DFT results

Crystal; Symmetry; System; Functional; Remark; Result
ordered Cd0.8Hg0.2S0.4Te0.6; Cm; -; DFT-PBEsol; -; volume 30.2 Å³ per atom
Hf2FeIr2CuGa2; P-4m2; neutral missing iridium atom (V_Ir) (site 1 of 2), relative to the pure elements, supercell of 32 atoms; DFT-PBEsol; -; formation energy 1.52 eV
FePtPdNi; R3m; (11-20) surface, 8.0 Å film; DFT-r2SCAN; -; surface energy 1.95 J/m²
Te2As2S; P-1; sheet, 1 layer; HISS; -; electron affinity 4.79 eV
La2Zn3GaGe4; P-4m2; neutral gallium-on-germanium antisite (Ga_Ge) (site 2 of 3), supercell of 30 atoms; WC; -; density of states within about 0.4 eV of the Fermi level 0.337 states/eV per atom
MgZn3O4; -; (100) film, about 11 Å thick, with Cd for the outermost Zn; DFT-r2SCAN; -; theoretical band gap 0.74 eV
ordered CdS0.5Se0.5 (0 1 0); Pmmn; 11.0-Å-thick slab; r2SCAN+rVV10; doubtful: it includes the strain energy of another functional's geometry; surface energy 0.51 J/m²
CsRbAuCl (11-20); R3m; 9.6-Å-thick slab; DFT-HSE06; -; electron affinity 1.54 eV
Ta2Pt; I4/mcm; Nb substituting for Ta, 1 in 16; PET-OMat-S (machine-learned potential); -; substitution energy 0.08 eV
HgZn5S4Se2; P1; neutral missing sulfur atom (V_S) (site 4 of 4), supercell of 24 atoms; DFT-HSE06; -; "theoretical widest gap near the Fermi level 2.110 eV; theoretical gap between filled and empty levels 2.110 eV"
SrIrZnO5; C2/c; neutral O vacancy (site 2 of 3), 32-atom cell, from the pure elements; DFT-r2SCAN; doubtful: the cells may be in different spin or electronic states, so their differences needn't come from the stated change; formation energy 2.47 eV
AgNi2GaF8; Cmmm; neutral missing fluorine atom (V_F) (2-fold site), supercell of 24 atoms; DFT-HSE06; doubtful; theoretical widest gap near the Fermi level 1.031 eV